When a neutral As vacancy (site 2 of 4) in Ga6NAs4Sb (space group Cm) (36-atom cell) is calculated with vdW-DF3-opt2, the DOS within ~0.4 eV of EF is 0.139 states/eV per atom.
We ran r2SCAN on Ti4AlN2O (space group Amm2) and found that its DOS within ~0.4 eV of EF is 0.457 states/eV per atom.
When a neutral Ru-on-Y antisite (14-fold site) in Y4RuPt3 (space group P4/mmm) (32-atom cell) is calculated with r2SCAN, the DOS within ~0.4 eV of EF is 0.609 states/eV per atom.
When Pd2SbTe3 (space group P-3) is calculated with r2SCAN, the DOS within ~0.4 eV of EF is 0.445 states/eV per atom.
We ran HSE06 on the point defect V_{W}× (14-fold site) in W8Cr (space group I4/mmm) (27-atom cell) and found that its DOS within ~0.4 eV of EF is 0.417 states/eV per atom.
We ran PBEsol on Pt5ZnAl2 (space group Cmmm) and found that its DOS within ~0.4 eV of EF is 0.207 states/eV per atom.
We ran PBEsol on the point defect Cd_{Ca} (14-fold site) in Ca5MgGa2 (space group Fmmm) (1 in 20) and found that its DOS within ~0.4 eV of EF is 0.849 states/eV per atom.
When the point defect Ta_{Mn} in PtMn (space group P4/mmm) (1 in 16) is calculated with TM (remark: doubtful: the run may have ended in a false, metastable or unconverged electronic or spin state), the DOS within ~0.4 eV of EF is 0.509 states/eV per atom.
When IrNi3Cu2 (space group P-3m1) is calculated with PBEsol, the DOS within ~0.4 eV of EF is 1.285 states/eV per atom and the spin polarisation in the vicinity of the Fermi level is -15.69 %.
We ran HSE06 on the point defect Ta_{Zr} in Zr2IrNi3Si4 (space group P-4m2) (1 in 8) and found that its DOS within ~0.4 eV of EF is 0.251 states/eV per atom.
We ran HSE06 on the point defect Y_{Ga}× (site 1 of 3) in MgY4Ga3 (space group P4/mmm) (32-atom cell) and found that its DOS within ~0.4 eV of EF is 0.629 states/eV per atom.
We ran r2SCAN on the point defect N_{i}× in VNi2Ga (space group P6_3/mmc) (32-atom cell) and found that its DOS within ~0.4 eV of EF is 0.673 states/eV per atom.